{"compound": "MgGeS3", "space_group": "C2/c", "method": "SCAN", "directional harmonic mean hole mass ⟨1/m_h*⟩⁻¹ [m0]": 1.149}
{"compound": "MgZrFeGe2", "space_group": "C2/m", "method": "WC", "electronic density of states near the Fermi level (within about 0.2 eV) [states/eV per atom]": 0.685}
{"compound": "Zr3N2", "space_group": "R-3c", "method": "DFT (LDA)", "remark": "doubtful: it includes the strain energy of another functional's geometry", "formation energy per atom [eV/atom]": -1.77}
{"compound": "Ta2RuCo3", "space_group": "R-3m", "method": "DFT-PBEsol", "R at 589 nm [%]": 65.85, "589 nm refractive index": 2.982, "k (589 nm)": 4.367, "193 nm refractive index": 1.274, "k (193 nm)": 2.457}
{"compound": "Mg8Te3Se5", "space_group": "Cm", "method": "SOGGA", "remark": "doubtful: it includes the strain energy of another functional's geometry", "formation energy per atom [eV/atom]": -0.91}
{"compound": "Ti2Cr2C3", "space_group": "C2/m", "method": "OFR2", "formation energy per atom [eV/atom]": -0.61}
{"compound": "CAl4Cl6O", "space_group": "R3m", "method": "MS1", "average electron effective mass [m0]": 1.83}
{"compound": "Cu6TaVTe8", "space_group": "P-4m2", "system": "+1% biaxial strain in the (110) plane", "method": "MACE-MPA-0 (machine-learned potential)", "total energy per atom referenced to zero strain [meV atom⁻¹]": 0.995, "avg. in-plane stress (+ = tension) [GPa]": 0.585}
{"compound": "Ag6AsPTe8", "space_group": "Pm", "method": "DFT-r2SCAN", "calculated electronic band gap [eV]": 0.00}
{"compound": "La2ScGaO6", "space_group": "C2/m", "method": "DFT-r2SCAN", "average electron effective mass [m0]": 1.02}
{"compound": "MoNi7", "space_group": "Fm-3m", "method": "DFT-PBEsol", "mass density [g/cm³]": 9.598, "nearest-neighbor distance averaged over all atoms [angstrom]": 2.493, "unit cell dimension a [angstrom]": 7.052, "Mo-site bond length averaged over the 12 nearest neighbours [angstrom]": 2.493}
{"compound": "CrRuIrGa", "space_group": "R3m", "system": "-2% axial strain in the [1-100] direction", "method": "DFT-HSE06", "total magnetic moment per atom [Bohr magnetons per atom]": 0.00}
{"compound": "CaZnSi", "space_group": "P63/mmc", "system": "-2.25% equibiaxial strain in (0001), other strain components zero", "method": "DFT-PBEsol", "electronic density of states near the Fermi level (within about 0.2 eV) [states/eV per atom]": 0.274, "total energy per atom referenced to zero strain [meV atom⁻¹]": 13.91, "avg. in-plane stress (+ = tension) [GPa]": -4.867}
{"compound": "Hf3Mo2C2N3", "space_group": "R3m", "system": "pressurized to 5 GPa", "method": "DFT-r2SCAN", "mean atomic volume [Å³/atom]": 11.2}
{"compound": "La2BiTe", "space_group": "Cmme", "method": "DFT (LDA)", "electronic density of states near the Fermi level (within about 0.4 eV) [states/eV per atom]": 0.427}
{"compound": "HfSnS2Se2", "space_group": "P2/m", "method": "vdW-DF2", "formation energy per atom [eV/atom]": -0.92}